antimony telluride, 2D sheet
functional: DFT (r2SCAN)
E_f: -0.11 eV/atom

K3BaSe2Br (space group P4/mmm)
functional: DFT-PBEsol
E_f: -1.47 eV/atom

gold gallium bromide (AuGaBr4) (space group C2/m)
functional: DFT (LDA)
remark: doubtful: it includes the strain energy of another functional's geometry
E_f: -0.69 eV/atom

V-Mn-Sn compound V3Mn3Sn2 (space group Pm)
functional: SCAN
remark: doubtful: it includes the strain energy of another functional's geometry
E_f: -0.09 eV/atom

SiGe5P8 (space group Pm)
functional: DFT-PBE
E_f: 0.20 eV/atom

scandium lanthanum aluminum oxide (ScLaAl2O6) (space group P-3m1)
functional: DFT-PBEsol
E_f: -3.15 eV/atom

BaAl2PbO6 (space group P4/mmm)
functional: DFT-PBEsol
remark: doubtful: it includes the strain energy of another functional's geometry
E_f: -2.27 eV/atom

hafnium tungsten oxide (HfWO5) (space group Pm)
functional: DFT-PBE
E_f: -2.72 eV/atom